When Ti5V2MnFe16Si8 (I4/mmm) (double counting: fixed, bands: r2scan, kelvin: 600) is calculated with r²SCAN+DMFT at 600 K with a fixed double counting, paramagnetic, with an assumed rate for phonons (remark: with mostly assumed scattering), the DMFT resistivity at 600 K is 1128 μΩ cm and the thermopower at 600 K from DMFT is -68 uV/K.

When titanium(II) bromide (P6_3/mmc) is calculated with optB86b-vdW, the net spin moment is 0.00 Bohr magnetons per atom.

When Lu2O3 (R-3c) (gap: HSE06, wavelength: 1030, thickness: 500) is calculated with r²SCAN with independent particles and HSE06's gap, the spread of the absorption onset energy E_onset between polarisations is 0.00 eV, the abs. coeff. (1030 nm) is 0.00 per μm, the photovoltaic efficiency limit for an absorber thickness of 500 nm is 0.0 %, the electronic contribution to the relative permittivity at the independent-particle level is 3.79 and the Abbe number (ν_d) is 49.3. As measured, Lu2O3 (Ia-3) has an electronic permittivity of 4.

When HfZr5N6 (C2/m) is calculated with DFT (r2SCAN), the volume is 12.0 Å³ per atom.